Rh7Bi4S4(110) surface in C2/m, terminated by 2 Rh over Rh; r²SCAN; work function Φ 4.54 eV
SrPtIn in Pnma, dilute Cr solute; r²SCAN (remark: it replaces In; with a chemical potential of -0.7 eV for the replaced atom); E_sol relative to the pure solute element 0.87 eV
CoInTiS3(10-1) surface in P21/m, terminated by In over S; r²SCAN; magnetization integrated within the sphere around each topmost Co atom 1.71 μ_B
brannerite-type magnesium metavanadate, vacancy on the Mg sublattice (v_{Mg}); r2SCAN with HSE06 band edges; ZPL of the conduction-band-to-defect transition (initial charge state +2) 2.57 eV; Franck–Condon shift for electron capture at charge +2 1.19 eV; luminescence band maximum for radiative capture of an electron by the defect with charge +2 1.39 eV; PL FWHM (300 K, electron capture, initial charge +2) 0.64 eV
GdTa3O9(10-1) surface in P21/m, terminated by 2 O over Gd and O; r²SCAN; occupied surface-state energy referenced to the valence band top 0.34 eV; tensile surface stress τ averaged over in-plane directions -0.7 N/m
Ba3Mg7In4(001) surface in C2/m, terminated by Mg over Mg and Mg; r²SCAN; work function Φ 3.54 eV
Er3CuSnS7 in P63, Mg replacing Er (MgEr); HSE (remark: further charges may be stable; 4f levels left out); transition level ε(+/0) measured from the VBM 0.25 eV; transition level ε(+/0) measured down from the CBM 2.24 eV; transition level ε(0/-) measured from the VBM 0.49 eV; transition level ε(0/-) measured down from the CBM 1.99 eV
cubic YSn3(110) surface, terminated by half a plane of YSn over 2 Sn; r²SCAN; surface energy σ 0.50 J m-2
Sr2YCu2GaO7 in Ima2, (310) surface, ending in Cu over SrO2, from the bulk band edges; r²SCAN; electron affinity 4.47 eV
MgNb2O6 in Pbcn, self-trapped electron; r²SCAN; self-trapping energy 0.65 eV; energy level below the conduction band minimum 1.59 eV; lattice distortion energy 0.94 eV; hopping activation energy E_a 0.19 eV
Cu2HgSnSeS3 in Cm, (110) surface, ending in Hg over Se and, on the other side, ending in S over Cu and S; r²SCAN; average surface energy 0.52 J m-2; mean tensile surface stress averaged over in-plane directions 0.8 N/m
KZnBe3F9(11-20) surface in P-6c2, terminated by F over half a plane of Be2F4, F, Be and 4 F, from the bulk band edges; HSE; electron affinity 3.05 eV